Within PBE0-D3(BJ), gaseous Lu(NEtMe)3 is found to have a Lu-N internuclear separation (center-ligand) of 2.116 Å, a partial charge on the central Lu from IAO population analysis of 1.12 e and a q_Bader(Lu), central atom of 2.04 e.